## amorphous In-Zn mixed oxide with a molar In-to-Zn ratio of 2:1, In atom (neighbours O at 2.09, 2.14, 2.15, 2.25 and 2.33 Å; nearest metal Zn at 3.09 Å; 2.21 Å from the defect) at an O vacancy with one H 3.1 Å away (charge 0; as H on metal; the missing O was bonded to 3 In and 1 Zn; the metals nearest to the vacant site are In at 1.8 Å, In at 2.2 Å, In at 2.2 Å, In at 3.4 Å and In at 3.5 Å)
DFT-r2SCAN results
remark: not checked against measurements; a learned potential made the glass; the structure isn't a minimum in HSE06; this method's Ga and In couplings were 30 to 70% too small in two measured radicals; the isotropic part lacks core polarization; this form is never the stable one in HSE06
isotropic hyperfine parameter a for In-115: 191 MHz
principal value of A(¹¹⁵In) with the smallest magnitude: 180 MHz
¹¹⁵In hyperfine interaction along the principal axis of second-strongest coupling: 182 MHz
principal hyperfine parameter Aii of ¹¹⁵In (largest in magnitude): 212 MHz

## amorphous In-Ga-Zn-O (In:Ga:Zn = 2:1:2), In atom (neighbours O at 2.11, 2.11, 2.12, 2.21 and 2.24 Å; nearest metal Ga at 2.97 Å; 4.84 Å from the defect) at an O vacancy with one H 3.3 Å away (charge 0; as H on metal; the missing O was bonded to 1 In, 1 Ga and 1 Zn; the metals nearest to the vacant site are In at 1.7 Å, Zn at 2.1 Å, In at 2.2 Å, Ga at 3.4 Å and In at 3.5 Å)
HSE06 on r²SCAN geometries results
remark: not checked against measurements; a learned potential made the glass; this method's Ga and In couplings were 30 to 70% too small in two measured radicals; the isotropic part lacks core polarization; this form is never the stable one in HSE06
isotropic hyperfine parameter a for In-115: 47.6 MHz
principal value of A(¹¹⁵In) with the smallest magnitude: 45.3 MHz
¹¹⁵In hyperfine interaction along the principal axis of second-strongest coupling: 45.7 MHz
principal hyperfine parameter Aii of ¹¹⁵In (largest in magnitude): 51.7 MHz

## amorphous In-Ga-Zn-O (In:Ga:Zn = 2:3:1), In atom (neighbours O at 2.08, 2.10, 2.13, 2.19 and 2.31 Å; nearest metal Ga at 3.03 Å; 5.51 Å from the defect) at an O vacancy holding one H (charge 0; as H on metal; the missing O was bonded to 1 In and 2 Ga; nearest metals Ga at 1.8 Å, Ga at 2.0 Å, In at 2.5 Å, In at 2.6 Å and Ga at 3.5 Å)
DFT-r2SCAN results
remark: not checked against measurements; a learned potential made the glass; it may ionize in a larger cell; this method's Ga and In couplings were 30 to 70% too small in two measured radicals; the isotropic part lacks core polarization; this form is never the stable one in HSE06
isotropic hyperfine parameter a for In-115: 356 MHz
principal value of A(¹¹⁵In) with the smallest magnitude: 354 MHz
¹¹⁵In hyperfine interaction along the principal axis of second-strongest coupling: 354 MHz
principal hyperfine parameter Aii of ¹¹⁵In (largest in magnitude): 360 MHz

## amorphous InGaZnO4, In atom (neighbours O at 2.04, 2.07, 2.12, 2.14 and 2.20 Å; nearest metal Ga at 3.15 Å; 3.76 Å from the defect) at an O vacancy holding one H (charge 0; as H on metal; the missing O was bonded to 1 In, 2 Ga and 1 Zn; nearest metals Ga at 1.8 Å, Zn at 2.1 Å, In at 2.3 Å, Ga at 2.4 Å and In at 3.3 Å)
LAK on r²SCAN geometries results
remark: not checked against measurements; a learned potential made the glass; it may ionize in a larger cell; the isotropic part lacks core polarization; this form is never the stable one in HSE06
isotropic hyperfine parameter a for In-115: 99.0 MHz
principal value of A(¹¹⁵In) with the smallest magnitude: 96.0 MHz
¹¹⁵In hyperfine interaction along the principal axis of second-strongest coupling: 97.0 MHz
principal hyperfine parameter Aii of ¹¹⁵In (largest in magnitude): 104 MHz

## amorphous In-Ga-Zn-O (In:Ga:Zn = 1:1:2), In atom (neighbours O at 2.06, 2.09, 2.11, 2.17 and 2.19 Å; nearest metal Ga at 3.17 Å; 4.07 Å from the defect) at an O vacancy with one H 4.0 Å away (charge 0; as H on metal; the missing O was bonded to 2 In and 2 Zn; the metals nearest to the vacant site are Ga at 1.8 Å, In at 2.0 Å, Zn at 2.1 Å, Zn at 2.8 Å and Zn at 3.3 Å)
LAK on r²SCAN geometries results
remark: not checked against measurements; a learned potential made the glass; the isotropic part lacks core polarization; this form is never the stable one in HSE06
isotropic hyperfine parameter a for In-115: 51.3 MHz
principal value of A(¹¹⁵In) with the smallest magnitude: 49.4 MHz
¹¹⁵In hyperfine interaction along the principal axis of second-strongest coupling: 49.6 MHz
principal hyperfine parameter Aii of ¹¹⁵In (largest in magnitude): 55.0 MHz